Calculated properties

## Sn5Ge9Si2 (Cm), neutral Sn-on-Ge antisite (site 7 of 9), 48-atom cell, from the pure elements
GGA-PBEsol results
remark: doubtful: it relaxed to a cell whose proportions differ from the given one's by over 8%
formation energy: 0.00 eV

## LaCu$_2$Sb$_2$Se$_2$O$_4$ (#69), point defect Ag$_{Cu}$, 1/6 substitution
r²SCAN results
remark: doubtful: it includes the strain energy of another functional's geometry
substitution energy: 0.04 eV

## Bi$_2$Sb$_2$STe$_5$ (#10)
HSE12s results
theoretical band gap: 0.46 eV

## RuRh4 (C2/m), neutral O interstitial, 30-atom cell
GGA-PBEsol results
density of states within about 0.4 eV of the Fermi level: 1.151 states/eV per atom

## Zr$_3$TiVN$_5$(010) (#44), 4.4 Å thick film
GGA-PBEsol results
remark: not the ground state
surface energy: 1.45 J/m²

## Ti$_3$Co (#63)
GGA-PBEsol results
density of states within about 0.4 eV of the Fermi level: 1.293 states/eV per atom

## Si$_9$C (#82), point defect F$_{i}^{0}$, supercell of 30 atoms, under silicon-rich conditions
vdW-DF results
remark: doubtful: it includes the strain energy of another functional's geometry
formation energy: -0.89 eV

## Ba$_3$SrRh$_4$Co$_4$Sn$_8$ (#107)
HISS results
remark: doubtful: it includes the strain energy of another functional's geometry
energy of mixing from BaRhCoSn2 and SrRhCoSn2 in the P4/nmm structure: 1.434 meV/atom